Sc5NiAu4 (space group P4/mmm) by DFT-r2SCAN → absorptive part of the interband relative permittivity at 3 eV 7.8, absorptive part of the interband relative permittivity at 5 eV 8.0